Calculated properties

rev-vdW-DF2 predicts that ZrNbCN [R3m] (remark: doubtful: it includes the strain energy of another functional's geometry) has a formation enthalpy of -1.2 eV per atom.

MS2 gives GeHg<sub>2</sub>SnO<sub>5</sub> [P3m1] (remark: doubtful: it includes the strain energy of another functional's geometry) a formation enthalpy of -1.0 eV per atom.

DFT-PBEsol gives BaSrCl4 [P4/mmm] a formation enthalpy of -2.6 eV per atom.

vdW-DF-cx gives HAsTe3 [R-3] a formation enthalpy of 0.2 eV per atom.

DFT (LDA) predicts that PbBi<sub>2</sub>TiO<sub>6</sub> [R3] (remark: doubtful: it includes the strain energy of another functional's geometry) has a formation enthalpy of -2.0 eV per atom.

RPBE gives Mg3B5C [Amm2] a formation enthalpy of -0.1 eV per atom.

DFT-PBEsol predicts that Ru<sub>2</sub>TaSn [Fm-3m] has a formation enthalpy of -0.3 eV per atom.

DFT (LDA) gives ordered Cd<sub>0.25</sub>Zn<sub>0.75</sub>O [Cm] (remark: doubtful: it includes the strain energy of another functional's geometry) a formation enthalpy of -1.5 eV per atom.